MVS predicts that Cs$_2$NaInI$_4$ (P2/m) has a m$_e$* of 0.60 mₑ. HSE06+D3(BJ) gives Sn3S5Se (P31m) a m$_e$* of 0.36 mₑ. DFT (PBEsol) predicts that KBeP (P63/mmc) has a m$_e$* of 0.42 mₑ. TPSS predicts that SnHgSe2 (R3m) has a m$_e$* of 0.38 mₑ. DFT (PBEsol) predicts that Sr2In2O2Te3 (C2/m) has a m$_e$* of 1.05 mₑ. HISS gives MnHfBr$_6$ (R-3) a m$_e$* of 1.01 mₑ. TASK predicts that YGaV$_2$O$_8$ (I-4) (remark: doubtful) has a m$_e$* of 3.66 mₑ. r2SCAN meta-GGA gives ZnAl2Se2S2 (P2) a m$_e$* of 0.28 mₑ.